Calculated properties

Li4CuCo5O12 (C2/m) / hybrid DFT (HSE06) / calculated least direct gap 1.05 eV